Rh_{Ti} in anatase (titanium dioxide) was studied in HSE06 (remark: a further charge may be stable), where its lowest value of q among the stable charge states equals -1 e.
Within rev-vdW-DF2, the band of the bend of OH bonded to Ru and Si (one mode per cell) at the reacting site after the step O-H* + Ru(EtCp)(dmpd) → O-Ru(EtCp)* + Hdmpd (dmpd = 2,4-dimethylpentadienyl) on α-cristobalite SiO2(101) with 4.9 single silanols per nm² (1.6 nm² cell) (remark: such values missed their lab check in r2SCAN+rVV10; the product may have lower forms) is found to have a harmonic vibrational frequency of 949 cm^-1.
Within CCSD(T)//ωB97X-D3(BJ), electron-impact ion-pair formation from gas-phase SnFCl3 giving SnCl3⁺ and F⁻ (remark: not checked against measurements) is found to have a thermochemical onset at 0 K of 10.01 eV.
Within ωB97M-V/SMD//B3LYP-D4, the second transition state in the aqueous cleavage of the Si-Cl bond of Si(OSiH3)2(OH)-Cl (a cluster model of SiO2 with leftover Cl) by acid hydrolysis with H3O⁺ (3 further explicit waters, etchant at 1 mol/L, associative path; at this point: Si-Cl breaks and H transfer) is found to have a Wiberg bond order between the central Si and the leaving Cl of 0.33, an intrinsic atomic orbital (IAO) charge on the Si center of 1.86 e and an IAO charge on the leaving Cl of -0.65 e.
Within HSE06 ΔSCF on r²SCAN+rVV10 geometries, a Si atom (in SiH3; bonded to 3 H, and to O of the surface) of reacted trisilylamine (split into SiH3 (on O) and H6NSi2 (on Zr)) on bare monoclinic ZrO2(-111) (coverage 0.75 per nm²) (remark: not checked against measurements; other products may be lower) is found to have a ΔEB(Si 2p3/2) relative to gaseous SiH3(NSi2H6) (reference Si bound to 3 H and N) of -0.65 eV.
Within PBE0-D3(BJ), the gas-phase reaction Mo(C4H6)(CO)4 → Mo(C4H6)(CO)3 + CO (C4H6: butadiene) is found to have an interatomic distance from molybdenum to the carbon atom of the leaving ligand in the reactant of 2.048 Å, a summed Wiberg-Mayer bond order to the departing ligand of 0.75, a k_rel (relaxed force constant) of the bond undergoing dissociation of 206 N/m, a q_Bader(LG), reactant (LG = leaving group) of -0.22 e and an electronic dissociation energy to unrelaxed fragments of 177 kJ/mol.
Within harmonic transition-state theory on RPBE//rev-vdW-DF2, the reaction AlI* → Al* + I* on Al/Rh-terminated RhAl(110) is found to have a log₁₀ of the forward rate constant kf (s⁻¹) at 200 °C of 4.8, a log₁₀ of the forward rate constant kf (s⁻¹) at 300 °C of 6.1, a log₁₀ of the forward rate constant kf (s⁻¹) at 400 °C of 7.0, a lg(k_rev/s⁻¹) at 300 °C, site-normalised, unit coverages of 9.8 and a log10 of the reaction probability per gas-surface collision at 300 °C of 0.0.
N on O's site in InGaZnO4 [P2/m] (Ga and Zn ordered in rows, charge 0, spin 1/2, on the O site with 2 Ga and 2 Zn at a mean 2.03 Å, about Cs symmetry, nucleus: Ga with 4 O at 1.87 to 2.20 Å and 1 N at 1.92 Å, 1.92 Å from the atom with the most spin, mean of 2 alike) was studied in r²SCAN on HSE06 geometries, where its integrated spin magnetization in the atom's Voronoi volume equals -0.009 electrons.
Within PBEsol, Ca and Si co-doped wurtzite AlN (16.7% and 16.7% of cation sites, respectively) ((0001) film, in-plane biaxial strain 0%, a single quasi-random Al32Ca8Si8N48 configuration) (remark: not checked against measurements) is found to have a longitudinal sound velocity v33^D of 9.49 km/s.
Within rev-vdW-DF2, CH3CO* dissociation to CH2CO* + H* at the (110) surface of tungsten is found to have a transition-state C–H bond length for the bond being broken of 1.54 Å, a ν‡ (magnitude of the imaginary frequency, fixed slab) of 977 cm^-1, a q_Bader(ads) at the TS of -1.34 e and a ZPE correction to Ea,fwd of -0.12 eV.
Within HSE06 ΔSCF, an O atom (bonded to 3 Hf at 2.02 to 2.08 Å; 1.3 Å into the amorphous HfO2 from the interface) in a stack of amorphous HfO2 film on amorphous SiO2 (remark: atoms' shifts narrowly missed their lab check; one small model of the interface) is found to have an O 1s BE shift (reference: mean peak position inside the amorphous HfO2 film) of 0.03 eV.
An O atom (bonded to 1 Ga at 1.85 Å and 2 Hf at 2.03 to 2.19 Å; 1.2 Å into the amorphous HfO2 from the interface) in a stack of HfO2 on GaAs(001) with Ga termination was studied in HSE06 (remark: one small model of the interface), where its net charge on O from ground-state IAO population analysis equals -0.77 e.
A freestanding 1.77-nm-thick (001)-oriented thin film of niobium arsenide [No. 109] (asymmetric slab of 12 atomic layers, ordered F adlayer (8.3 atoms/nm²) on the Nb-terminated top surface, 300 K, transport along the higher-conductivity in-plane <100> direction) was studied in PBEsol + non-self-consistent spin-orbit coupling on rescaled r²SCAN geometries (remark: not checked against measurements), where its ballistic Landauer conductance per unit width at μ − EF = -0.2 eV equals 10.9 G₀/nm, its ballistic Landauer conductance per unit width at μ − EF = -0.1 eV equals 9.80 G₀/nm, its ballistic Landauer conductance per unit width at μ − EF = +0.1 eV equals 5.63 G₀/nm and its ballistic Landauer conductance per unit width at μ − EF = +0.2 eV equals 4.37 G₀/nm.
acetone adsorbed on Si(100)-(2×1), with one Cl on each dimer atom (molecularly adsorbed at 0.85 per nm²) was studied in r²SCAN+rVV10 (remark: at best metastable, as a reacted form is lower in r2SCAN+rVV10), where its adsorption-induced deformation energy of the surface equals 0.00 eV, its deformation energy of the adsorbate equals 0.00 eV, its adsorbate-surface interaction energy E_int at the adsorbed geometry equals -0.26 eV and its adsorption energy contribution from nonlocal vdW correlation equals -0.16 eV.
An In atom (neighbours O at 2.02, 2.12, 2.25 and 2.43 Å; H at 1.80 Å; nearest metal In at 3.27 Å; 1.8 Å from the defect) at an O vacancy holding one H (charge 0; as H on metal; the missing O was bonded to 3 In and 1 Ga; nearest metals In at 2.1 Å, In at 2.4 Å, Ga at 2.6 Å, In at 3.0 Å and In at 3.0 Å) in In-Ga-Zn oxide (amorphous, 4:1:1 metal atomic ratio) was studied in LAK on r²SCAN geometries (remark: a learned potential made the glass; this form is never the stable one in HSE06), where its integrated s spin density within the atom's PAW sphere equals 0.004 electrons, its p-orbital spin population in the atom's PAW sphere equals 0.006 electrons and its spin-up minus spin-down d occupation in the atom's PAW sphere equals 0.001 electrons.
An O atom (bonded to 4 In; 3.33 Å from the defect) at an O vacancy (charge +2; the missing O was bonded to 3 In; nearest metals In at 2.1 Å, In at 2.3 Å, In at 2.5 Å, In at 2.9 Å and In at 3.4 Å) in In-Ga-Zn oxide (amorphous, 10:1:1 metal atomic ratio) was studied in HSE06 on r²SCAN geometries (remark: such values missed their lab check; a learned potential made the glass), where its NQCC C_Q for ¹⁷O equals 3.34 MHz.
A Ga atom (bonded to 5 O at 1.85 to 1.99 Å) in amorphous In-Ga-Zn oxide (In:Ga:Zn = 2:3:1) (defect-free, quenched sample 2) was studied in LAK on r²SCAN geometries (remark: such values missed their lab check; a learned potential made the glass), where its ⁷¹Ga quadrupolar coupling constant C_Q equals -6.8 MHz.
Within optB88-vdW on rev-vdW-DF2 geometries, an ordered monolayer of the carboxylic acid C19H38O2 (R-COOH → RCOO* + ½ H2, R = octadecyl) on bare Au(111) (remark: not checked against measurements; without the herringbone reconstruction; a small difference, which magnifies errors) is found to have a ΔE_rxn per additional molecule for a coverage change from 3.92 to 4.58 nm⁻² (exothermic if negative) of -2.1 eV and a ΔE_rxn per additional molecule for a coverage change from 4.58 to 5.49 nm⁻² (exothermic if negative) of -2.3 eV.
the gas-phase dissociative electron attachment e⁻ + tBuCl → tBu + Cl⁻ (parent molecule: tert-butyl chloride) was studied in PBE0-D3(BJ)//ωB97X-D3(BJ) (remark: not checked against measurements), where its thermochemical onset at 0 K equals -0.06 eV.
Within r²SCAN on rescaled PBEsol geometries, a free-standing [2-1-10] NW (diameter 0.61 nm) of cobalt [No. 194] (7 atoms per unit cell, T = 300 K, transport along the wire axis) (remark: not checked against measurements) is found to have a ballistic conductance at E − EF = -0.2 eV of 4.95 G₀, a ballistic conductance at E − EF = -0.1 eV of 5.13 G₀, a ballistic conductance at E − EF = +0.1 eV of 5.60 G₀ and a ballistic conductance at E − EF = +0.2 eV of 5.92 G₀.
the isolated neutral Rh–Lu diatomic system (lowest state identified, atoms colliding head-on, vs. initial relative kinetic energy) was studied in scalar-relativistic LDA (remark: not checked against measurements), where its internuclear separation at closest approach for E = 1000 eV equals 0.708 Å and its internuclear separation at closest approach for E = 3000 eV equals 0.524 Å.
the reaction TaNF2* → TaNF* + F* on N-terminated ε-TaN(10-11) was studied in rev-vdW-DF2 (remark: this method missed its lab check), where its forward activation barrier from the adsorbed reactant equals 0.72 eV.
Within RPBE ΔSCF on r²SCAN+rVV10 geometries, a surface Mo atom (bonded to 2 O and 10 Mo, and to S of the adsorbate; 1.1 Å below the adsorbate-free surface's top heavy atom) beside reacted HexSH (split into C6H13S (on Mo) and H (on Mo)) on Mo(110), with half a layer of O in threefold hollows (2×1) (coverage 0.89 per nm²) (remark: its lab check passed, but had no case like this; other products may be lower) is found to have a Mo 3d5/2 core-level binding energy relative to EF (calibrated against one experimental peak) of 228.28 eV and a Mo 3d5/2 binding energy shift relative to the substrate peak of 0.39 eV.
the gas-phase reaction Ru(allyl)2(CO)2 → Ru(allyl)2(CO) + CO was studied in ωB97M(2)//PBE0-D3(BJ) (remark: this method missed its lab check), where its enthalpy of bond dissociation at 298 K equals 165.4 kJ/mol.
tantalum arsenide [No. 109] was studied in RPBE on rescaled r²SCAN geometries (remark: not checked against measurements), where its ballistic conductance per cross-sectional area of the bulk crystal for [1-10] transport at room temperature equals 0.0436 ×10¹⁵ S/m².
An H atom (neighbours Ga at 1.71 Å (which has 3 O), Zn at 1.85 Å (4 O), In at 2.23 Å (5 O); nearest O at 2.51 and 2.59 Å) at an O vacancy holding two H (charge +2; as one H on metal and a hydroxyl; the missing O was bonded to 1 In, 1 Ga and 1 Zn; nearest metals Ga at 1.8 Å, Zn at 2.1 Å, In at 2.1 Å, Ga at 3.0 Å and Zn at 3.6 Å) in In-Ga-Zn oxide (amorphous, 2:1:1 metal atomic ratio) was studied in LAK on r²SCAN geometries (remark: such values missed their lab check, which had only other elements; a learned potential made the glass; includes a lasting rearrangement of the glass; the sign means little, as η is near 1), where its quadrupolar coupling C_Q(²H) equals 0.040 MHz and its quadrupolar asymmetry parameter ηQ equals 0.94.
Within r2SCAN, interstitial H near the interface of amorphous Hf0.5Zr0.5O2 on amorphous SiO2 (4.5 Å into the amorphous Hf0.5Zr0.5O2 from interface 1, bonded to 1 O at charge +2, bonded to 1 Hf + 1 Zr at charge -2) (remark: one site in one model; shallow levels aren't counted; its depth differs with its charge) is found to have a stable charge state q at EF = EV (amorphous Hf0.5Zr0.5O2) of 1 e and a stable charge state at the CBM of amorphous Hf0.5Zr0.5O2 of -1 e.
Ta_{i} in sinoite (disilicon dinitride oxide) was studied in HSE06 (remark: a lower state may be missing; spin-orbit coupling matters here, and is left out; less sure for a partly filled d or f shell; the host's gap may be too narrow; this method missed its lab check), where its E(3+/2+) - E_VBM equals 2.06 eV, its E_CBM - E(3+/2+) equals 4.54 eV, its E(0/1-) - E_VBM equals 4.42 eV, its E_CBM - E(0/1-) equals 2.18 eV, its E(1-/2-) - E_VBM equals 5.45 eV and its E_CBM - E(1-/2-) equals 1.14 eV.
vacant O site near the boundary between non-crystalline HfO2 and non-crystalline InGa3Zn2O8 (0.1 Å into the amorphous HfO2 from interface 2, total charge +2, reaction: H in the O vacancy + H on a nearby anion → the vacancy + H2) was studied in HSE06 (remark: one path at one site in one model; an end point may not be fully relaxed; the end is hardly a minimum; not checked against measurements), where its reverse reaction barrier equals 0.01 eV.
a single Cl adatom on Pt(111) was studied in PBEsol (remark: the same calculation in r2SCAN+rVV10 missed its lab check on barriers), where its surface migration energy by the hopping mechanism, easiest direction equals 0.369 eV.
Within LDA, Ga-doped rocksalt AlN with 33.3% of the cation sites substituted (zero stress, one Al32Ga16N48 special quasirandom structure (SQS)) (remark: the same calculation in HSE06 missed its lab check) is found to have a computed band gap Eg (counting any defect levels) of 2.70 eV.
A Zn atom (in C2H5Zn; bonded to C, and to 3 O of the surface) of reacted ZnEt2 (split into C2H5Zn (on O) and C2H5 (on Al)) on a-Al2O3 with OH coverage of 7.2 nm⁻² (θ = 0.45 nm⁻²) was studied in r²SCAN+rVV10 (remark: one small patch, and a learned potential made the glass; the surface is metastable, as it has a lower form; other products may be lower), where its r(Zn-C) equals 1.96 Å, its smallest r(Zn–O) to a substrate atom equals 2.17 Å, its max. Zn-O bond length (adsorbate-substrate) equals 2.21 Å and its Δz above the uppermost heavy atom of the adsorbate-free surface equals -0.6 Å.